| Crystal | Space group | Case | Method | Remark | Result |
|---|---|---|---|---|---|
| reaction Zr(CH3O)(MeCp)2(CH3)* → Zr(cyclo[C(CH2)CHCHCHCH])(CH3O)(MeCp)(CH3)* + H* on Al-terminated D023-ZrAl3(110) | - | - | RPBE//rev-vdW-DF2 | the reactant is unbound in this method, so this means little | transition-state energy relative to the adsorbed reactant 1.76 eV |
| (CH3)2NNH2* → N(CH3)2* + NH2* step on acac-precovered Mo(110) (2.3 acac nm⁻²) | - | 1.75 nm² cell, acac: acetylacetonate | rev-vdW-DF2 | the layer has a lower arrangement that the search missed | nitrogen–nitrogen distance in the transition structure (bond being broken) 1.84 angstrom; magnitude of the imaginary frequency at the transition state in the rigid-slab approximation 507 cm^-1; net adsorbate charge at the transition state from Bader analysis -0.19 e; zero-point energy correction to the forward activation energy -0.11 eV |
| hexagonal Ti | P63/mmc, no. 194 | Cl_i defect, under 1 bar each of HCl and H2, if no compound forms | PBEsol on rescaled r2SCAN geometries | not checked against measurements | log10 of the equilibrium concentration of dissolved Cl in atoms per host atom at 100 °C -8.5; log10 of the equilibrium concentration of dissolved Cl in atoms per host atom at 400 °C -7.1; log10 of the equilibrium concentration of dissolved Cl in atoms per host atom at 800 °C -6.4 |
| Ti at the Rh(111)/bcc Ta(110) coincidence interface | - | one solute atom per 0.75 nm², matched at 6:5 surface cells, rotated by 19.5°, Ta strained by -0.4% and -2.4% | PBEsol | the same calculation in r2SCAN missed its lab check; an idealized interface, with no sites tried inside the Ta; the conductor would break within itself first | solute-induced change in the work of separation per solute atom in the Rice-Wang model, solute on the Rh side after fracture (negative = embrittling) -0.41 eV |
| cubic Ni | Fm-3m, no. 225 | step running along the [010] direction on the (100) facet, unreconstructed, one layer high, from the vicinal (701) surface with terraces 12.1 Å wide | RPBE on rescaled PBEsol geometries | such dipoles came out smaller than the few measured ones | step dipole per period along the edge (positive values lower the work function) 0.176 D |
| ring-opening reaction of cyclo[CCCHCHCCHCHCH]* to adsorbed CHCHCCCHCHCCH over Rh(100) | - | - | RPBE//rev-vdW-DF2 | - | transition-state energy relative to the adsorbed reactant 0.95 eV |
| alpha-Al2O3 | - | Zn_Al-v_Al associate, charge -2, spin 1, about C1 symmetry, nucleus: Al with 6 O at 1.83 to 1.99 Å, 1.92 Å from the atom with the most spin | r2SCAN on HSE06 geometries | the isotropic part lacks core polarization | ²⁷Al Fermi contact coupling A_iso -10.2 MHz; ²⁷Al anisotropic hyperfine constant b (A∥ = a + 2b) 0.53 MHz |
| zinc-blende GaSb | F-43m | Ga on Sb's site next to Ga on Sb's site, in its lowest form at each charge | r2SCAN | not checked against measurements | lowest eigenvalue of the elastic dipole tensor in charge state -2, with the Fermi level at the VBM (positive for lattice expansion) -15.2 eV; intermediate principal double-force moment of the defect (elastic dipole, positive = expansive), charge -2, Fermi level at the top of the valence band -2.6 eV; P_1 in the -2 charge state for E_F = E_v (elastic dipole principal values ordered P_1 ≥ P_2 ≥ P_3, positive for dilatation of the crystal) -1.4 eV |
| gas-phase oxidative addition Ir(MeCp) + H2S → IrH(MeCp)(SH) | - | - | ωB97X-D3(BJ) | - | entropy change from separated reactants to the triplet-path TS at 298 K and 1 bar -151.7 J/(mol K); change in zero-point energy on going from the free reactants to the triplet transition state 5.7 kJ/mol |
| the reaction SiH2I2* → SiH2I* + I* on Si-terminated CoSi2(111) precovered with 3.4 (EtCp) per nm² | - | 1.49 nm² cell | harmonic transition-state theory on r2SCAN+rVV10//rev-vdW-DF2 | the same calculation in rev-vdW-DF2 missed its lab check on clean surfaces' barriers; the layer has a lower arrangement that the search missed; a lower path may have been missed; no saddle, and the path may rise further | lg(k_fwd/s⁻¹) at 200 °C -9.5; lg(k_fwd/s⁻¹) at 300 °C -5.3; lg(k_fwd/s⁻¹) at 400 °C -2.4; log10 γ (reaction probability per gas-phase collision with the surface, no blocking by the layer, 300 °C) -18.3 |
| Ge(100)-(2×1) with H-Ge-Ge-H surface dimers | - | reaction Ge-H* + SiH3(NiPr2) → Ge-NiPr2* + SiH4 (ligand's swap with surface hydrogen), 1.28 nm² cell | RPBE//r2SCAN+rVV10 | not checked against measurements | activation energy with respect to the adsorbed reactant 2.38 eV; apparent activation energy (TS relative to the separated reactants) 2.82 eV; ΔE‡_rev (adsorbed products) 1.40 eV; ΔE‡_overall, largest rise from any state to a subsequent one, desorption step included 2.82 eV |
| monoclinic Ga2O3 | - | F_O-Li_Ga associate, charge 0, spin 1/2, on the Ga site with 4 O at a mean 1.84 Å and the O site with 3 Ga at a mean 1.91 Å, about C1 symmetry, nucleus: F with 1 Li at 1.93 Å and 2 Ga at 2.02 to 2.03 Å, part of the defect, 3.01 Å from the atom with the most spin | HSE06 | - | spin density integrated over the atom's Voronoi cell 0.001 electrons; integrated p spin density inside the atomic PAW sphere 0.001 electrons |
| amorphous 3:2:1 indium-gallium-zinc oxide | - | O atom (of a hydroxyl; neighbours Ga at 2.07 Å (which has 4 O), In at 2.20 Å (6 O), In at 2.26 Å (7 O); H at 0.979 Å; 0.98 Å from the defect) at interstitial H (charge -1; as a hydroxyl; nearest metals Ga at 2.6 Å, Ga at 2.6 Å, In at 2.6 Å, Ga at 2.6 Å and In at 2.7 Å) | LAK on r2SCAN geometries | such values missed their lab check; a learned potential made the glass; it may ionize in a larger cell; metals trap two of the electrons, and in HSE06 such forms are almost never as stable as charge +1 | electric quadrupole coupling constant C_Q of the O-17 nucleus -6.10 MHz; quadrupolar asymmetry parameter η_Q 0.50 |
| wurtzite GaN | P63mc | Be on Ga's site next to P on N's site, charge -1, atom: P with 1 Be at 2.08 Å and 3 Ga at 2.20 to 2.21 Å, part of the defect | r2SCAN ΔSCF | such values missed their lab check, which had only other elements | P 2p core-level binding energy shift relative to substitutional P on the Ga site in charge state +2 -6.97 eV; P 2p initial-state CLS vs. P_Ga (q = +2) -6.55 eV; P 2p XPS shift due to final-state effects (referenced to phosphorus substituting for gallium in the +2 charge state) -0.42 eV |
| RhSi | Pnma | Cu migration by the vacancy mechanism, on Si's site, paired with a vacancy of Si, axes b < a < c | PBEsol on r2SCAN geometries | the same calculation in r2SCAN missed its lab check | diffusion activation energy at constant vacancy concentration 0.39 eV |
| N on Si's site with added H near the interface of pseudomorphic Si0.75Ge0.25 on Si(001) | - | 7.9 Å into the Si0.75Ge0.25 from interface 1 | HSE06 | one site in one model; this method missed its lab check | isotropic 73Ge hyperfine parameter at the most spin-polarized atom in charge state -1 -223.7 MHz |
| (111) facet of In2O3 in the bixbyite structure, hydroxylated to 3.4 bridging OH per nm² | - | N atom (in H3N2; bonded to 2 H and N, and to In of the surface) of the adsorbed product of the step OH* + N2H4 → NHNH2* + H2O, coverage 0.56 per nm² | r2SCAN ΔSCF on r2SCAN+rVV10 geometries | the product may have lower forms | BE(N 1s) relative to E_vac of the surface prior to adsorption (single-line experimental calibration) 405.18 eV |
| forward step from cyclo[CCCH2CHCHCHCHCH2]* to cyclo[CCCH2CHCHCHCHCH]* + H* on the Al/Cu-terminated (101) surface of θ-CuAl2 | - | - | rev-vdW-DF2 | - | length of the breaking C-H bond in the transition state 1.58 angstrom; magnitude of the imaginary frequency at the transition state in the rigid-slab approximation 947 cm^-1; net adsorbate charge at the transition state from Bader analysis -2.27 e; zero-point energy correction to the forward activation energy -0.21 eV |
| hexagonal Hf | P63/mmc, no. 194 | in shear on (0001) along [2-1-10], other stresses relaxed | r2SCAN | - | true stress in shear at 19.2% strain 6.77 GPa; true stress in shear at 21% strain 6.45 GPa |
| Al(C2H5)3 adsorbed on Al-terminated Al3Ta(110) precovered with 7.2 Cl per nm² | - | 1.4 nm² cell | r2SCAN+rVV10//rev-vdW-DF2 | the same calculation in rev-vdW-DF2 missed its lab check on clean surfaces; the surface itself rearranges; the layer rearranges into a lower form than its reference; may include a further rebuilding of the surface | chemisorption or physisorption energy (negative if bound) -0.89 eV |
| hexagonal Al1 N1 Ti2 | P63/mmc, no. 194 | O_i diffusion, in the fastest direction, within the (001) plane | r2SCAN + harmonic transition-state theory | not checked against measurements; one saddle of the network is mostly a move of host atoms, with an assumed prefactor | common logarithm of the diffusion constant in m² s⁻¹ at 100 °C -28.7; common logarithm of the diffusion constant in m² s⁻¹ at 400 °C -18.5; common logarithm of the diffusion constant in m² s⁻¹ at 800 °C -13.7; diffusion E_a (local Arrhenius slope, 400 °C) 1.69 eV; log10 of the diffusion pre-exponential factor D_0 (m²/s) at 400 °C -5.8 |
| polar orthorhombic (Pca21) ZrO2 with S on 1.56% of the anion sites | - | stress-free, Zr32O63S cell | HSE06 | not checked against measurements | a-axis length 5.285 angstrom; b-axis length 5.076 angstrom; c-axis lattice constant 5.091 angstrom |
| crystalline BP (F-43m) containing 3.12 Ge_B impurities per hundred B sites (1.3×10²¹ cm⁻³) | - | periodic array of neutral dopants, at the undoped r2SCAN lattice, no spin-orbit coupling | r2SCAN | not checked against measurements | cell volume times rms matrix element of the dopant potential between conduction states separated by 0.69 Å⁻¹ and lying 0.04 eV from the band edge 10 eV Å³ |
| a-In-Sn-O (In:Sn = 5:1) containing an H_i defect | - | charge -1, with H bonded to In at 1.84 Å, In at 1.99 Å, and 2.50 Å from the nearest O | r2SCAN | a learned potential made the glass; this method's wavenumbers just missed their lab check | highest harmonic wavenumber of H 1507 cm^-1; Bader charge of the hydrogen atom -0.44 e |